First-principles data

When Cr1 S6 Y3 [Pnnm, no. 58] is calculated with r²SCAN, the μ_0M_s is 0.17 T. We ran r2SCAN+U on Cr1 O4 U1 [Pbcn, no. 60] and found that its B_0 is 194 GPa. We ran r2SCAN+rVV10 on Ba2 Pd3 Sb4 Sn1 [P4̄m2, no. 115] and found that its number of electrons in occupied 5p states per Ba atom is 6.0, its centre of gravity of the occupied Ba 5p states with respect to the Fermi energy is -13.83 eV, its number of electrons in occupied 4d states per Pd atom is 9.4, its centre of gravity of the occupied Pd 4d states with respect to the Fermi energy is -3.15 eV, its number of electrons in occupied 5s states per Sn atom is 1.6 and its centre of gravity of the occupied Sn 5s states with respect to the Fermi energy is -7.48 eV. When Cs2PdH6 [Fm-3m] is calculated with r2SCAN shifted to the HSE06 gap, the energy at which direct absorption first reaches 10 per micrometre is 4.78 eV, the absorption coefficient at 589 nm from direct transitions is 0.00 per μm and the η_max of an ideal 0.5 μm thick solar cell (direct transitions only) is 0.0 %. When Al1 Ga4 Pt3 Sr2 [P4̄m2, no. 115] is calculated with r²SCAN, the hyperbolic window width is 0.00 eV and the interband ε_2 averaged over 800–2500 nm is 33. We ran r²SCAN on Ir1 Rh1 V1 Zn1 [Pmm2, no. 25] and found that its ΔE_f is -0.49 eV per atom. When C2H8NO6P [P21/c] is calculated with r2SCAN+rVV10 shifted to the HSE06 gap, the static refractive index n(0) is 1.52, the ε_∞ is 2.33, the refractive index at 589 nm is 1.54, the long-wavelength refractive-index anisotropy is 0.067, the birefringence at 589 nm is 0.070 and the reciprocal dispersive power is 77. When Mg1 Pt2 Ta1 [Pmm2, no. 25] is calculated with r²SCAN, the N(E_F) is 0.55 per eV per atom. We ran r²SCAN on Sc3Hf2TaN6 [C2/m] and found that its mean atoms-in-molecules (AIM) basin volume for Sc is 8.8 Å^3, its mean atoms-in-molecules (AIM) basin volume for Hf is 10.7 Å^3, its mean atoms-in-molecules (AIM) basin volume for Ta is 11.5 Å^3 and its mean atoms-in-molecules (AIM) basin volume for N is 12.6 Å^3. We ran r²SCAN on Mo1 Nb6 Ta5 [Cmmm, no. 65] and found that its DOS at the Fermi level (SOC included) is 1.29 per eV per atom. When Cr2 F6 Li1 [Pc, no. 7] is calculated with HSE, the max abs(m) in Cr atomic spheres is 3.15 Bohr magnetons. When As2 La4 P1 Se1 [P2/m, no. 10] is calculated with r2SCAN+rVV10, the ρ × λ (worst axis) is 31.8 ×10⁻¹⁶ Ω m².